1. non-crystalline InGaZnO4 formed by cooling at 270 kelvin per picosecond, O atom (bonded to 2 In and 2 Ga; 3.92 Å from the defect) at an O vacancy (charge 0; the missing O was bonded to 1 In, 2 Ga and 1 Zn; nearest metals In at 1.2 Å, Ga at 1.7 Å, Ga at 2.3 Å, Zn at 2.6 Å and In at 3.6 Å): LAK on r²SCAN geometries (remark: such values missed their lab check; a learned potential made the glass) quadrupole coupling C_Q of ¹⁷O -1.61 MHz